Crystal & Symmetry & System & Functional & a-axis length [Å] & Length of lattice vector c [Å] & Mass per unit volume [g cm⁻³] & Mean NN distance [Å] & Minimum first-shell coordination distance d$_{min}$ of Ta [Å] & Largest Ta–ligand distance in the first coordination shell [Å] \\
\hline
MoTaC$_{2}$ & P4/mmm & -1% uniaxial strain along [110] & PBE & 3.115 & 4.432 & 11.62 & 2.190 & 2.190 & 2.216 \\